Computed values

r2SCAN predicts that orthorhombic Hf<sub>2</sub>SrRaO<sub>6</sub> in No. 65 has an ε(0) of 39.7.

r2SCAN+rVV10 gives NaCuHf2Se5 in Cmcm a ρ<sub>calc</sub> of 6.74 g/cm^3, an energy relative to competing phases of -4 meV per atom and an E<sub>coh</sub> of 4.91 eV atom⁻¹.

G₀W₀@r2SCAN predicts that cubic potassium hydride in No. 225 (start: r²SCAN) has a lowest direct r2SCAN+G0W0 bandgap of 6.32 eV and a difference between the direct and fundamental band gaps (G0W0 from r2SCAN) of 0.00 eV.

r2SCAN+rVV10 gives MnCN2 in Pnma a volume of 10.9 A^3/atom.

r2SCAN+D4 with independent particles and HSE06's gap, where absorption reaches 1 per μm predicts that triclinic SbBr<sub>4</sub>Cl in No. 2 (gap: HSE06, wavelength: 589, thickness: 500) (remark: by direct transitions alone, 0.09 eV above the indirect gap) has a photon energy at which the absorption coefficient reaches 1 μm⁻¹ of 1.96 eV.

r2SCAN+rVV10 predicts that monoclinic Pd<sub>3</sub>TeSe<sub>5</sub> in No. 4 has a heat of formation of -0.30 eV atom⁻¹.

PBE gives tetragonal ZrHfEu<sub>2</sub>O<sub>6</sub> in No. 87 a magnetization M of 1.40 μ_B/atom.

HSE06 gives trigonal Mg<sub>6</sub>Y<sub>2</sub>S<sub>9</sub> in No. 162 a volume of 19.8 A^3/atom.

r2SCAN predicts that rhombohedral barium hexafluoroplumbate in No. 148 has a shear elastic modulus of 24 GPa and a Young's modulus of 60 GPa.

r2SCAN+rVV10 predicts that monoclinic Hf<sub>5</sub>Bi<sub>2</sub>S<sub>13</sub> in No. 10 has a volume of 23.9 A^3/atom.

an optimally tuned hybrid with spin-orbit coupling predicts that Na2CuAlP2 in Ibam has a computed E<sub>g</sub> of 2.14 eV.

r2SCAN predicts that full-Heusler Co2ZrGa in Fm-3m has a heat of formation of -0.43 eV atom⁻¹.

r2SCAN gives hexagonal SnAuLa in No. 187 a heat of formation of -0.91 eV atom⁻¹.

r2SCAN+U predicts that Li3Cr4O8 in R-3m has a ρ<sub>calc</sub> of 4.24 g/cm^3 and an energy relative to competing phases of 40 meV per atom.

r2SCAN+U gives triclinic FeCaF<sub>6</sub> in No. 2 (element: Li) an average binding energy of interstitial Li of 6.31 eV atom⁻¹, an average Li insertion potential vs. Li metal of 6.31 V, a volume increase of the Li-filled structure relative to the unfilled host of 7.0 %, an incorporated Li content x (atoms/f.u.) of 1 and an E<sub>hull</sub> of the Li-filled phase (that phase excluded from the hull) of 29 meV per atom.

r2SCANh predicts that malayaite (SnCaSiO<sub>5</sub>) has a computed lowest direct bandgap of 5.33 eV, a bandgap calculated with spin–orbit coupling (SOC) of 5.25 eV, a ρ<sub>calc</sub> of 4.55 g/cm^3 and an energy relative to competing phases of -4 meV per atom. In the lab, SnCaSiO5 (C2/c) shows a density of 4.3 g/cm³ (malayaite).